Simulation summary

* Br1 Cr1 Se1 (space group Pmmn): r²SCAN+rVV10 fit to orders magnon band width W_mag (fit to spin configurations) 80 meV, Curie-Weiss temperature from energy mapping 336 K, Curie temperature TC in the mean-field approximation (energy-mapping method) 336 K, spin wave stiffness coefficient from exchange constants fitted to spin configurations 63 meV Å²
* Cr1 O4 V1 (space group Pmn2_1): r²SCAN+U fit to orders magnon band width W_mag (fit to spin configurations) 36 meV, Curie-Weiss temperature from energy mapping 112 K, Curie temperature TC in the mean-field approximation (energy-mapping method) 112 K, spin wave stiffness coefficient from exchange constants fitted to spin configurations 47 meV Å²
* Cr2 I2 S1 Se1 (space group P2_1/m): r²SCAN+rVV10 fit to orders magnon band width W_mag (fit to spin configurations) 89 meV, Curie-Weiss temperature from energy mapping 364 K, Curie temperature TC in the mean-field approximation (energy-mapping method) 364 K, spin wave stiffness coefficient from exchange constants fitted to spin configurations 122 meV Å²